Computed values

r²SCAN gives SrFeO2Cl (C2/m) (remark: not the ground state) a formation energy of -2.32 eV/atom.
HSE predicts that the Ru$_{\mathrm{Rh}}$ defect (site 2 of 3) in Sr$_{2}$MgRh$_{4}$As$_{3}$ (C222) (1 in 12) (remark: doubtful: it includes the strain energy of another functional's geometry) has a substitution energy of 0.39 eV.
WC gives MgZn2-type ScTc$_{2}$ a density of states within about 0.4 eV of the Fermi level of 0.918 states/eV per atom.
HSE gives the neutral Au$_{\mathrm{Ge}}$ defect (site 2 of 3) in La$_{2}$MnAu$_{3}$Ge$_{4}$ (P-4m2) (30-atom cell, from the pure elements) (remark: doubtful: it includes the strain energy of another functional's geometry) a formation energy of 0.08 eV.
r2SCAN+SOC predicts that the neutral V$_{\mathrm{Y}}$ defect (6-fold site) in Y$_{8}$GeAs$_{3}$Te$_{3}$ (R-3m) (30-atom cell, from the pure elements) (remark: doubtful: it includes the strain energy of another functional's geometry) has a formation energy of 2.69 eV.
HSE predicts that the neutral V$_{\mathrm{O}}$ defect (site 2 of 2) in Ca$_{2}$ZnO$_{3}$ (Immm) (30-atom cell) has a mean outward shift of the defect site's first shell of neighbours of 0.004 Å and a largest shift of a host atom of 0.297 Å.
r2SCAN+rVV10 gives the F$_{\mathrm{O}}$ defect (site 1 of 2) in CaZn$_{2}$TeO$_{6}$ (R3) (1 in 24) a net spin moment of the cell of 1 μB and a largest spin moment on one atom of 0.184 μB.
LDA gives a sheet of CaTlSCl (R3m) (1 layer) (remark: doubtful) an ionization energy of 7.20 eV.
HSE gives the (100) surface of Ni4Cu3Al (I4/mmm) (9.0 Å film) a calculated band gap of 0.00 eV.
HSE gives the (11-20) surface of LaNiO6I (P312) (10.4 Å film) an electron affinity of 5.07 eV.
rVV10 gives Nb substituting for Zr in Zr2Si (I4/mcm) (1 in 16) (remark: doubtful: it includes the strain energy of another functional's geometry) a substitution energy of 0.26 eV.
GGA-PBEsol gives GeCr$_{2}$VSe$_{6}$ (R3) a lattice constant a of 6.394 Å, a lattice constant c of 16.85 Å, a density of 5.856 g/cm³, a mean distance to the nearest neighbour of 2.489 Å and a mean distance from Se to its 4 nearest neighbours of 2.537 Å.
HLE17 gives the (110) surface of BiNbO4 (Cmc21) (7.6 Å film) an ionization energy of 8.35 eV.
r²SCAN gives the Ni$_{\mathrm{Ga}}$ defect in wurtzite gallium monophosphide (P6$_{3}$mc) (1 in 18) (remark: doubtful) a substitution energy of 1.74 eV.
GGA-PBEsol gives ordered Hf$_{0.25}$Zr$_{0.75}$TiMnRu (P-43m) a bulk modulus of 194 GPa.
r²SCAN predicts that the neutral Pt$_{\mathrm{V}}$ defect in VRuCoPt (Pmmm) (32-atom cell, from the pure elements) has a formation energy of 2.16 eV.